2H-MoS2 (P63/mmc), O on S's site, in the growth that favours it most, with chemical potentials relative to the elements of -1.98 eV for O and -0.22 eV for S by r2SCAN+rVV10 with HSE06 band edges (remark: not checked against measurements) => charge-state 0 formation energy (EF at the VB maximum) 0.52 eV, formation energy with the Fermi level at midgap 0.52 eV
GaN(0001), with NH2 on three in four of the top Ga atoms and NH3 on the rest, after replacing 5.7 NH2 per nm² by F, 1.05 nm² cell by r2SCAN+rVV10 (remark: the polar slab has an unscreened field) => Ev of the slab's upper half relative to E_vac -6.16 eV, E_CBM − E_vac for the slab's top half -2.78 eV
gas-phase negative ion formation via e⁻ + CHF2 → CF2 + H⁻ by PBE0-D3(BJ)//ωB97X-D3(BJ) (remark: not checked against measurements) => Eth (thermochemical, 0 K) 2.31 eV
oxidation of the Si–H bond in SiHF2-H by HO2⁻ in water, 3 additional explicit water molecules, 1 M etchant, stepwise oxidation, alternative to the lowest pathway found by r2SCAN-D4/SMD//B3LYP-D4 (remark: this method missed its lab check; rough, as a constrained structure stands in for a saddle) => ΔG‡ at 25 °C (maximum rise in G from the reactants or any prior minimum) 72.6 kJ mol⁻¹
hydroxylated wurtzite ZnO(0001) (5.6 bridging OH/nm²), O atom (in C2H5O3Zn; bonded to H and O; accepting an H bond from O, donating an H bond to O) of the adsorbed product of the step O-ZnEt* + O3 → O-Zn(CH2CH2-OOOH)* (earlier: ZnEt2 binds at O-H and loses Et as C2H6), coverage 0.92 × 10¹⁴ cm⁻² by r2SCAN ΔSCF on r2SCAN+rVV10 geometries (remark: its lab check passed, but had no case like this; the slab has an unscreened polarization field; the slab's own field lowers the top's lines by roughly 0.2 eV against the substrate's; the product may have lower forms) => initial-state contribution to the substrate-referenced oxygen 1s binding-energy shift 1.73 eV
HCOOH* + F* → HCOO* + HF* over Mo(110) at an F precoverage of 7.1 per nm², slab cell with a surface area of 1.12 nm² by rev-vdW-DF2 (remark: not checked against measurements; the layer rearranges into a higher form than its reference, and a lower one may exist; an adsorbed state may be short-lived) => surface reaction energy ΔE, each adsorbate in its own cell 0.30 eV
AlN(10-10) passivated with one NH2 group on every outermost Al and one H atom on every outermost N, band of the bend of NH bonded to three Al (the highest in wavenumber of 4 such; one mode per cell) at the reacting site after the step N-H* + SiMe3(NMe2) → N-SiMe3* + HNMe2, 0.9 nm² per periodic cell by PBEsol (remark: not checked against measurements; the product may have lower forms) => per-cell infrared absorption intensity for light polarized normal to the surface 0.0 km/mol
reaction Mo(N(CH3)2)4(NH2)* → Mo(N(CH3)2)3(NH2)* + N(CH3)2* on Mo/N-terminated β-Mo2N(001) by harmonic transition-state theory on optB88-vdW//rev-vdW-DF2 (remark: the same calculation in rev-vdW-DF2 missed its lab check on barriers) => lg(k_fwd/s⁻¹) at 200 °C 11.3, lg(k_fwd/s⁻¹) at 300 °C 11.5, lg(k_fwd/s⁻¹) at 400 °C 11.7, log10 of the reverse rate coefficient in s⁻¹ per surface site at 300 °C, for unit coverages of the reacting species 1.4
bare Cu(111), H2 adsorbed on a full inhibitor layer of iodoethane (bound by EtI → C2H5* + I*; 2.7 per nm²), 1.48 nm² cell by rev-vdW-DF2//r2SCAN+rVV10 (remark: r2SCAN+rVV10 missed its lab check on layers' densities and losses) => molecular ΔE_ads (negative for binding) -0.05 eV
initially bare monoclinic ZrO2(-111), after adsorbing 5.3 HF per nm², removal of one surface atom as H2O(g), 1.33 nm² cell by r2SCAN+rVV10 (remark: not checked against measurements; a rebuilt layer, which a real surface needn't reach; an upper bound) => energy required for removal at the least strongly held site found, any ligands being taken from the surface 1.32 eV
the reactant complex of the gas-phase ligand exchange RuF5 + SiH2Cl2 → RuHF4 + SiHCl2F, quartet by ωB97X-D3(BJ) => Ru-F internuclear distance for the bond broken in going from reactants to products 1.86 Å, Ru-F MBO (bond broken on reaction) 0.76, Si-H internuclear distance for the bond broken in going from reactants to products 1.46 Å, Si-H MBO (bond broken on reaction) 0.96, ruthenium–hydrogen distance for the bond that the reaction forms 3.56 Å, Ru-H Mayer bond order (bond formed by the reaction) 0.00
gas-phase ion-pair formation e⁻ + W(NtBu)2(NMe2) → W(NtBu)2⁺ + NMe2⁻ + e⁻ by ωB97M-V//ωB97X-D3(BJ) (remark: not checked against measurements) => Eth (thermochemical, 0 K) 10.17 eV
the gas-phase dissociative ionization e⁻ + AsH(OH) → As(OH)⁺ + H + 2 e⁻ by ωB97M-V//ωB97X-D3(BJ) (remark: not checked against measurements) => Eth (thermochemical, 0 K) 11.14 eV
gas-phase reaction TiCp2Cl2 + HF → TiCp2FCl + HCl by transition-state theory on CCSD(T)//PBE0-D3(BJ) (remark: not checked against measurements; the barrier from the reactants' complex may be much higher) => log10(k′/s⁻¹), with k′ the pseudo-first-order rate constant at 100 Pa co-reactant and 200 °C -2.7, log10(k′/s⁻¹), with k′ the pseudo-first-order rate constant at 100 Pa co-reactant and 300 °C -1.7, log10(k′/s⁻¹), with k′ the pseudo-first-order rate constant at 100 Pa co-reactant and 400 °C -1.1
amorphous oxide of Ga and Zn in the atomic ratio 1:2, O atom (bonded to 1 Ga and 3 Zn at 1.84 to 2.30 Å), sample 2, generated by quenching, no defect introduced by r2SCAN (remark: such values missed their lab check; a learned potential made the glass) => ¹⁷O QCC (C_Q) -2.63 MHz, EFG tensor asymmetry 0.61
Rh(acac)(cod) adsorbed on Rh(211) precovered with 11.2 H per nm², 1.78 nm² cell, acac: acetylacetonate, cod: 1,5-cyclooctadiene by RPBE//rev-vdW-DF2 (remark: the same calculation in rev-vdW-DF2 missed its lab check on clean surfaces) => energy of adsorption (negative = exothermic) 1.09 eV, adsorption energy relative to that on the clean surface (positive = destabilized) 0.99 eV